DFT results

r²SCAN and r²SCAN+rVV10 run on Mg3CdSe4 (P-43m) (remark: signs depend on the cell's orientation) finished: Pockels coefficient r41 = -1.30 pm/V
r²SCAN + spin-orbit coupling run on WMo3Se4S4 (P3m1), p-type carriers (remark: The undoped crystal's own electrons and holes change the coefficient by 10 μV/K or more up to 10¹⁸ per cm³ at 600 K and up to 10¹⁹ at 900 K, and the second set's often at heavier doping and lower temperature too. Those values hang on the gap, and on giving electrons and holes the same relaxation time. r2SCAN usually makes a gap too narrow. HSE06 gives these bands a gap of 0.90 eV) finished: Seebeck coefficient α for a doping density of 1e+18/cm³ at room temperature = 462 μV/K, Seebeck coefficient α for a doping density of 1e+19/cm³ at room temperature = 266 μV/K, Seebeck coefficient α for a doping density of 1e+20/cm³ at room temperature = 111 μV/K, Seebeck coefficient α for a doping density of 1e+21/cm³ at room temperature = 41 μV/K
HSE06 + spin-orbit coupling run on CaMgSn (Pnma), conduction-band electrons finished: Seebeck coefficient α for a doping density of 1e+18/cm³ at 600 K = -43 μV/K, Seebeck coefficient α for a doping density of 1e+19/cm³ at 600 K = -50 μV/K, Seebeck coefficient α for a doping density of 1e+20/cm³ at 600 K = -97 μV/K, Seebeck coefficient α for a doping density of 1e+21/cm³ at 600 K = -79 μV/K
HSE06 + spin-orbit coupling run on AgAlTeSe (Cc), conduction-band electrons finished: Seebeck coefficient α for a doping density of 1e+18/cm³ at 600 K = -345 μV/K, Seebeck coefficient α for a doping density of 1e+19/cm³ at 600 K = -163 μV/K, Seebeck coefficient α for a doping density of 1e+20/cm³ at 600 K = -50 μV/K
r²SCAN + spin-orbit coupling run on NiPd3S4 (P42/m) (remark: The undoped crystal's own electrons and holes change the coefficient by 10 μV/K or more up to 10¹⁸ per cm³ at 300 K, up to 10²⁰ at 600 K and up to 10²¹ at 900 K, and the second set's often at heavier doping and lower temperature too. Those values, of which some even have their sign reversed, hang on the gap, and on giving electrons and holes the same relaxation time. r2SCAN usually makes a gap too narrow. HSE06 gives these bands a gap of 1.06 eV) finished: undoped Seebeck coefficient at room temperature in the density-of-states scattering model = -416 μV/K, undoped Seebeck coefficient at 600 K in the density-of-states scattering model = -249 μV/K, undoped Seebeck coefficient at 900 K in the density-of-states scattering model = -170 μV/K
r²SCAN+rVV10 run on Cs3LaY2S6 (C2/m), at 600 K finished: median free path of the heat carriers = 13 nm, median group velocity v_g of the heat carriers = 2.2 km/s, κ-weighted median phonon relaxation time = 6.0 ps
r²SCAN run on LaIr2Si2 (I4/mmm) (remark: without LO-TO splitting) finished: highest phonon wavenumber at q = 0 (without LO–TO splitting) = 404 cm^-1
r²SCAN run on RbLi2Ga2(BO3)3 (P2/c) finished: vibrational frequency with the highest IR intensity = 1235 cm^-1, absolute infrared intensity of the most intense band = 2830 km/mol, total infrared intensity = 11250 km/mol, maximum polar-mode LO frequency ω_LO = 1448 cm^-1
r²SCAN run on K5La4Si4O16F (I-4), at 600 K finished: lattice thermal conductivity (k_L) = 1.2 W/m·K, κ_lat without phonon-isotope scattering = 1.2 W/m·K, phonon thermal conductivity κ_ph in grains of size 100 nm = 1.1 W/m·K, lattice heat diffusivity = 0.46 mm²/s, C_V/V = 2.62 MJ/(m³ K), heat-capacity-weighted relative anharmonic linewidth (% of phonon frequency) = 5.4
HSE06 + spin-orbit coupling run on CaIrIn4 (Pmma) finished: intrinsic Seebeck coefficient along the a axis at room temperature = 2 μV/K, intrinsic Seebeck coefficient along the a axis at 600 K = 3 μV/K, intrinsic Seebeck coefficient along the a axis at 900 K = 4 μV/K, S_b (undoped, 300 K) = 2 μV/K, S_b (undoped, 600 K) = 3 μV/K, S_b (undoped, 900 K) = 5 μV/K
r²SCAN run on cubic BaF2 (Fm-3m) finished: Fröhlich coupling constant α for electrons = 3.97, e⁻ polaron binding energy = 177 meV, conduction-band polaron mass = 1.3 m₀, hole Fröhlich coupling constant = 11.4, ⟨ħω_LO⟩ = 42 meV
r²SCAN+U run on Li3UO4 (I4/mmm) finished: mass-specific isochoric heat capacity at 298 K = 0.500 J/(g K)